At the optB88-vdW//rev-vdW-DF2 level, the O-transfer step from adsorbed CH₃C(O)CH₂O to the Cu(111) surface, CH₃C(O)CH₂O* → CH₃C(CH₂)O* + O* (remark: the same calculation in rev-vdW-DF2 missed its lab check) shows a transition-state energy relative to the adsorbed reactant of 0.95 eV.

At the r2SCAN+rVV10//rev-vdW-DF2 level, Ti(NH₃)Br* → TiBr* + NH₃* on N/Ti-terminated TiN(100) (remark: the same calculation in rev-vdW-DF2 missed its lab check) shows a transition-state energy relative to the adsorbed reactant of 0.45 eV.

According to optB88-vdW//rev-vdW-DF2, the ligand dissociation step Ru(hfac)(CO)₂(a) → Ru(CO)₂(a) + hfac(a) at the (0001) face of Ru (hfac: hexafluoroacetylacetonate) (remark: the same calculation in rev-vdW-DF2 missed its lab check; the saddle has no imaginary mode on a rigid slab; the barrier may be too low, as DFT didn't follow the whole path) has a transition-state energy relative to the adsorbed reactant of 0.68 eV.

According to rev-vdW-DF2, the elementary step SiF₃CH₃* + * → CH₃* + SiF₃* on Ir(111) (remark: this method missed its lab check; a much lower path may exist; DFT didn't follow the whole path) has a transition-state energy relative to the adsorbed reactant of 1.17 eV and a transition-state energy relative to the gas-phase reactant of 0.88 eV.

According to RPBE//rev-vdW-DF2, the reaction Mo((CH3)3CN)2(N(CH3)2)2* → Mo((CH3)3CN)(N(CH3)2)2* + (CH3)3CN* on Mo(110) precovered with 9.1 H per nm² (simulation cell of 1.75 nm² in the surface plane) (remark: the reactant is unbound in this method, so this means little) has a transition-state energy relative to the adsorbed reactant of 0.46 eV.

According to r2SCAN+rVV10//rev-vdW-DF2, C₂H₅* -> C₂H₄* + H* on PtSi(011) with Si termination, in the b < a < c setting (remark: the same calculation in rev-vdW-DF2 missed its lab check) has a transition-state energy relative to the adsorbed reactant of 1.63 eV.

At the RPBE//rev-vdW-DF2 level, cyclo[CH(SiCl₃)CHCHCHCH]* → cyclo[CH(SiCl₂)CHCHCHCH]* + Cl* on Ru/Si-terminated CsCl-type RuSi(110) (remark: DFT didn't follow the whole path) shows a transition-state energy relative to the adsorbed reactant of 2.01 eV and a transition-state energy relative to the gas-phase reactant of 2.06 eV.

At the r2SCAN+rVV10//rev-vdW-DF2 level, the decomposition CH₃CH₂CH₃* → CH₃CHCH₃* + H* over Al-terminated γ-TiAl(110) (remark: the same calculation in rev-vdW-DF2 missed its lab check; the slab's lower magnetic state isn't used) shows a transition-state energy relative to the adsorbed reactant of 1.52 eV and a transition-state energy relative to the gas-phase reactant of 1.26 eV.

According to r2SCAN+rVV10//rev-vdW-DF2, Al(CH₂CHCH₂)(C₂H₅)₂* → Al(CH₂CHCH₂)(C₂H₅)* + C₂H₅* on Al/Ir-terminated IrAl(110) (remark: the same calculation in rev-vdW-DF2 missed its lab check) has a transition-state energy relative to the adsorbed reactant of 0.14 eV and a transition-state energy relative to the gas-phase reactant of -3.24 eV.

At the rev-vdW-DF2 level, splitting of chemisorbed AlClF into adsorbed AlF and a chlorine adatom on Al-terminated Al₃Ta(110) (remark: this method missed its lab check) shows a transition-state energy relative to the adsorbed reactant of 0.72 eV.

According to rev-vdW-DF2, the reaction cyclo[C(CH2CH3)(SiI2)CHCHCHCH]* → cyclo[C(CH2CH3)(SiI)CHCHCHCH]* + I* on Si-terminated CoSi2(111) (remark: this method missed its lab check; the saddle has no imaginary mode on a rigid slab) has a transition-state energy relative to the adsorbed reactant of 0.00 eV.

According to rev-vdW-DF2, the conversion of Ta(NH₂)Cl₂* to Ta(HCl)(NH)Cl* on N-terminated ε-TaN(101̄1) (remark: this method missed its lab check) has a transition-state energy relative to the adsorbed reactant of 2.49 eV.

At the r2SCAN+rVV10//rev-vdW-DF2 level, the reaction SiIOCH(CH2N(CH3)2)(CH3)* → SiOCH(CH2N(CH3)2)(CH3)* + I* on Si-terminated NiSi2(111) (remark: the same calculation in rev-vdW-DF2 missed its lab check; close to its periodic image, so may depend on the cell's size) shows a transition-state energy relative to the adsorbed reactant of 0.04 eV.

According to r2SCAN+rVV10//rev-vdW-DF2, the reaction Mo((CH3)3CNH2)((CH3)3CN)N* → Mo((CH3)3CN)N* + (CH3)3CNH2* on Mo/N-terminated β-Mo2N(001) (remark: the same calculation in rev-vdW-DF2 missed its lab check) has a transition-state energy relative to the adsorbed reactant of 1.10 eV.

At the optB88-vdW//rev-vdW-DF2 level, the decomposition of chemisorbed or physisorbed SiCl₂F to surface-bound SiCl₂ and F on Co/Si-terminated CoSi(100) (remark: the same calculation in rev-vdW-DF2 missed its lab check; the top lies below the separated reactants or products) shows a transition-state energy relative to the adsorbed reactant of 0.44 eV.

At the rev-vdW-DF2 level, the decomposition of adsorbed Al(CH₃CH(CH₂)CH₃)F to surface-bound Al(CH₃CH(CH₂)CH₃) and an adsorbed fluorine atom on the Al/Ni-terminated (110) surface of NiAl (remark: this method missed its lab check; the top lies below the separated reactants or products) shows a transition-state energy relative to the adsorbed reactant of 0.70 eV.

According to rev-vdW-DF2, the reaction SiBr4* → SiBr3* + Br* on Si-terminated HfSi(210) (axes b < c < a) (remark: this method missed its lab check) has a transition-state energy relative to the adsorbed reactant of 0.11 eV and a transition-state energy relative to the gas-phase reactant of -0.80 eV.

According to RPBE//rev-vdW-DF2, the H-transfer step from adsorbed CH₃CCH₂ to the W(110) surface, CH₃CCH₂* → CH₃CCH* + H* (remark: the saddle is mainly another motion than the bond's breaking) has a transition-state energy relative to the adsorbed reactant of 0.02 eV.

According to optB88-vdW//rev-vdW-DF2, CH₃CH₂C* → CH₃CHC* + H* on the Si-terminated (101̄1) surface of hexagonal MoSi₂ (remark: the same calculation in rev-vdW-DF2 missed its lab check) has a transition-state energy relative to the adsorbed reactant of 0.34 eV.

According to RPBE//rev-vdW-DF2, the decomposition of adsorbed Ta(N(CH₃)₂) to an adsorbed Ta atom and adsorbed N(CH₃)₂ on the Si-terminated (101̄2) surface of TaSi₂ (remark: the surface itself rearranges) has a transition-state energy relative to the adsorbed reactant of 1.41 eV.

According to rev-vdW-DF2, CH₂CCH* → CH₂C* + CH* on Al/Sc-terminated Al₃Sc(111) (remark: this method missed its lab check) has a transition-state energy relative to the adsorbed reactant of 0.97 eV.

At the rev-vdW-DF2 level, the dissociation of SiH₂OCH(CH₂N(CH₃)₂)(CH₃)* into dmap* and SiH₂* on the Ni(111) surface (dmap: 1-dimethylamino-2-propoxide) (remark: this method missed its lab check) shows a transition-state energy relative to the adsorbed reactant of 0.86 eV.

According to optB88-vdW//rev-vdW-DF2, cyclo[CH(CH₂CH₃)CH₂CH₂CH₂CH₂](ads) → cyclo[C(CH₂CH₃)CH₂CH₂CH₂CH₂](ads) + H(ads) over Al-terminated RuAl (100) (remark: the same calculation in rev-vdW-DF2 missed its lab check) has a transition-state energy relative to the adsorbed reactant of 1.69 eV and a transition-state energy relative to the gas-phase reactant of 1.01 eV.

According to rev-vdW-DF2, the reaction CH2CHCH* → CHCHCH* + H* on Hf/N-terminated HfN(100) (remark: this method missed its lab check; the program warned about an electronic state) has a transition-state energy relative to the adsorbed reactant of 0.98 eV.